r²SCAN+rVV10 predicts that Y6RhSb2 in P-62m has a mean Bader basin volume (Y) of 19.8 Å³, a mean Bader basin volume (Rh) of 40.1 Å³ and a mean Bader basin volume (Sb) of 42.2 Å³. r2SCAN meta-GGA gives orthorhombic Mn6FeCo5 in Immm a mean Bader basin volume (Mn) of 10.9 Å³, a mean Bader basin volume (Fe) of 13.1 Å³ and a mean Bader basin volume (Co) of 12.7 Å³. r²SCAN+U+rVV10 predicts that orthorhombic CsRb2MoCl6 in Pmmn has a mean Bader basin volume (Cs) of 37.4 Å³, a mean Bader basin volume (Rb) of 28.2 Å³, a mean Bader basin volume (Mo) of 13.9 Å³ and a mean Bader basin volume (Cl) of 32.4 Å³. r2SCAN meta-GGA predicts that monoclinic Y4W2Ge3C3 in C2/c has a mean Bader basin volume (Y) of 14.6 Å³, a mean Bader basin volume (W) of 15.9 Å³, a mean Bader basin volume (Ge) of 24.1 Å³ and a mean Bader basin volume (C) of 14.2 Å³. r²SCAN+U+rVV10 gives trigonal Tl2CuVCl6 in P-3m1 a mean Bader basin volume (Tl) of 30.1 Å³, a mean Bader basin volume (Cu) of 11.1 Å³, a mean Bader basin volume (V) of 9.2 Å³ and a mean Bader basin volume (Cl) of 25.9 Å³. r2SCAN meta-GGA predicts that DyTa7O19 in P-6c2 has a mean Bader basin volume (Dy) of 14.5 Å³, a mean Bader basin volume (Ta) of 8.9 Å³ and a mean Bader basin volume (O) of 13.1 Å³. r2SCAN meta-GGA gives hexagonal Ru5Ir in P-62m a mean Bader basin volume (Ru) of 13.3 Å³ and a mean Bader basin volume (Ir) of 15.3 Å³. r²SCAN+rVV10 predicts that monoclinic C4H10N12O8 in C2/c has a mean Bader basin volume (C) of 6.4 Å³, a mean Bader basin volume (H) of 3.3 Å³, a mean Bader basin volume (O) of 16.2 Å³ and a mean Bader basin volume (N) of 10.9 Å³. r²SCAN+rVV10 predicts that monoclinic RbTlAgCl6 in C2 has a mean Bader basin volume (Rb) of 28.9 Å³, a mean Bader basin volume (Tl) of 18.0 Å³, a mean Bader basin volume (Ag) of 17.0 Å³ and a mean Bader basin volume (Cl) of 33.1 Å³. r2SCAN meta-GGA predicts that Rb2ThRe2N6 in C2/m has a mean Bader basin volume (Rb) of 26.3 Å³, a mean Bader basin volume (Th) of 19.5 Å³, a mean Bader basin volume (Re) of 16.3 Å³ and a mean Bader basin volume (N) of 19.3 Å³. r2SCAN meta-GGA predicts that tetragonal Ti2Ni2Al in P4_2/mnm has a mean Bader basin volume (Ti) of 10.1 Å³, a mean Bader basin volume (Ni) of 17.6 Å³ and a mean Bader basin volume (Al) of 13.4 Å³. r2SCAN meta-GGA predicts that hexagonal GdCuIn in P-62m has a mean Bader basin volume (Gd) of 19.2 Å³, a mean Bader basin volume (Cu) of 20.1 Å³ and a mean Bader basin volume (In) of 24.6 Å³. r²SCAN+rVV10 gives monoclinic LaC in C2/m a mean Bader basin volume (La) of 33.7 Å³ and a mean Bader basin volume (C) of 15.9 Å³. r2SCAN meta-GGA predicts that MgCoSn4 in P4/mmm has a mean Bader basin volume (Mg) of 8.0 Å³, a mean Bader basin volume (Co) of 14.9 Å³ and a mean Bader basin volume (Sn) of 30.0 Å³. r²SCAN+rVV10 predicts that monoclinic Rb2SrThS4 in P2/m has a mean Bader basin volume (Rb) of 28.6 Å³, a mean Bader basin volume (Sr) of 18.9 Å³, a mean Bader basin volume (Th) of 21.4 Å³ and a mean Bader basin volume (S) of 35.8 Å³. r2SCAN meta-GGA gives FePd15Bi4 in P4/mmm a mean Bader basin volume (Fe) of 11.2 Å³, a mean Bader basin volume (Pd) of 16.5 Å³ and a mean Bader basin volume (Bi) of 18.8 Å³.